Computed values

Task: estimate the r2SCAN result for nitrogen-site boron in CrBa3N3 (P63/m) (1 in 12).
Answer: energy of substitution 3.75 eV

Task: estimate the r2SCAN+D4 result for Cl substituting for S (site 7 of 7) in MgZn6S7 (R3m) (1 in 21).
Answer: energy of substitution 2.04 eV

Q: What does MACE-MPA-0 (machine-learned potential) give for Ni substituting for Cu in ZrCuGe (P4/nmm) (1 in 8)?
A: The energy of substitution is -0.56 eV.

Task: estimate the HSE06 result for Br substituting for Cl in a sheet of SbSeCl (1 in 12) (remark: doubtful: it includes the strain energy of another functional's geometry).
Answer: energy of substitution 0.16 eV

Task: estimate the r2SCAN result for magnesium-site lead in Rh2Mg2Sr (I4/mmm) (1 in 10).
Answer: energy of substitution -0.51 eV

Q: What does BEEF-vdW give for phosphorus-site sulfur in Rh4SiP (R-3m) (1 in 4) (remark: doubtful)?
A: The energy of substitution is 1.25 eV.

Q: What does PBEsol give for platinum-site iridium in L12 Pt3V (1 in 24)?
A: The energy of substitution is 0.11 eV.

Q: What does PET-OMat-S (machine-learned potential) give for As substituting for S (next to 3 Pb and 2 Sn) in Pb3SnS4 (Amm2) (1 in 12) (remark: doubtful: it includes the strain energy of another functional's geometry)?
A: The energy of substitution is 1.48 eV.

Task: estimate the PBEsol result for Pb substituting for Si in Si (Ia-3) (1 in 64).
Answer: energy of substitution 1.20 eV

Task: estimate the r2SCAN result for aluminum-site cadmium in a sheet of Al2MgSe4 (1 in 8).
Answer: energy of substitution 1.63 eV

Q: What does r2SCAN+SOC give for lanthanum-site yttrium in Al3Ag2La (P6/mmm) (1 in 9) (remark: doubtful: it includes the strain energy of another functional's geometry)?
A: The energy of substitution is 0.36 eV.

Q: What does mBEEF give for vanadium-site tungsten in Co3V (Pm-3m) (1 in 8)?
A: The energy of substitution is 0.59 eV.

Task: estimate the r2SCAN+rVV10 result for antimony-site bismuth in AuLaSb (P63/mmc) (1 in 12).
Answer: energy of substitution 0.49 eV

Q: What does PBEsol give for hafnium-site lutetium (site 2 of 2) in Hf3N4 (C2/m) (1 in 12)?
A: The energy of substitution is 1.76 eV.

Q: What does r2SCAN give for germanium-site rhodium in L12 Ni3Ge (Pm-3m) (1 in 8)?
A: The energy of substitution is 2.03 eV.

Task: estimate the HSE06 result for Ta substituting for V (site 1 of 3) in NbVNi (Amm2) (1 in 12).
Answer: energy of substitution 0.70 eV

Q: What does r2SCAN give for niobium-site hafnium (next to 7 Mo and 1 Nb) in Mo7Nb9 (Pm-3m) (1 in 18)?
A: The energy of substitution is 0.37 eV.

Q: What does SCAN+rVV10 give for strontium-site cadmium in AlSr2BaO4F (I4/mcm) (1 in 8) (remark: doubtful: it includes the strain energy of another functional's geometry)?
A: The energy of substitution is 4.58 eV.

Q: What does r2SCAN+rVV10 give for tin-site niobium in SnCu2MgTe4 (I-42m) (1 in 4)?
A: The energy of substitution is 0.68 eV.

Task: estimate the r2SCAN+rVV10 result for silicon-site copper in Mn5Si3-type Zr5Si3 (1 in 12) (remark: doubtful: it includes the strain energy of another functional's geometry).
Answer: energy of substitution 2.33 eV

Task: estimate the r2SCAN+rVV10 result for tungsten-site bismuth in scheelite-type WBaO4 (1 in 4).
Answer: energy of substitution 9.31 eV

Q: What does vdW-DF2 give for barium-site lutetium in NiBa3O4 (R-3c) (1 in 12) (remark: doubtful: it includes the strain energy of another functional's geometry)?
A: The energy of substitution is -0.44 eV.

Task: estimate the optB86b-vdW result for Ge substituting for Ga in In3Ga2AlAs6 (Pmm2) (1 in 4) (remark: doubtful: it includes the strain energy of another functional's geometry).
Answer: energy of substitution 0.97 eV

Q: What does r2SCAN+rVV10 give for germanium-site antimony in alpha-cristobalite GeO2 (1 in 8) (remark: doubtful: it includes the strain energy of another functional's geometry)?
A: The energy of substitution is 2.59 eV.

Q: What does r2SCAN+SOC give for silver-site zinc (11-fold site) in Ag7Au2 (P-62m) (1 in 21) (remark: doubtful: it includes the strain energy of another functional's geometry)?
A: The energy of substitution is -0.20 eV.

Q: What does r2SCAN+SOC give for zinc-site aluminum in ZnMo3 (Pm-3n) (1 in 8)?
A: The energy of substitution is -1.27 eV.

Q: What does PET-OMat-S (machine-learned potential) give for nickel-site platinum (next to 10 Cu and 2 Ni) in Cu7Ni5 (C2/m) (1 in 15)?
A: The energy of substitution is -0.36 eV.

Task: estimate the HSE06 result for copper-site zinc (10-fold site) in Al5Cu3Ir2 (C2/m) (1 in 12).
Answer: energy of substitution 0.05 eV

Q: What does r2SCAN+rVV10 give for gold-site platinum (next to 6 Au, 6 La and 2 Sr) in Au6La5Sr (C2/m) (1 in 18)?
A: The energy of substitution is -0.54 eV.

Task: estimate the r2SCAN result for Ru substituting for Fe (site 1 of 3) in Ti4Fe3Pd (P4/mmm) (1 in 12) (remark: doubtful).
Answer: energy of substitution -0.98 eV

Task: estimate the PBEsol result for carbon-site silicon (site 3 of 3) in Y4C5 (Pbam) (1 in 20).
Answer: energy of substitution 1.70 eV

Task: estimate the rVV10 result for bismuth-site hafnium in GeBi2Te4 (R-3m) (1 in 8).
Answer: energy of substitution -0.71 eV